Simulation summary

DFT-r2SCAN gives Ca3SiO4Cl2 (space group P2_1/c) an average Bader volume of Ca of 12.8 Å³, an average Bader volume of Si of 2.8 Å³, an average Bader volume of O of 16.6 Å³ and an average Bader volume of Cl of 32.2 Å³.

r2SCAN+U gives Ca2U2O7 (space group P-1) an average Bader volume of Ca of 12.3 Å³, an average Bader volume of U of 15.7 Å³ and an average Bader volume of O of 15.0 Å³.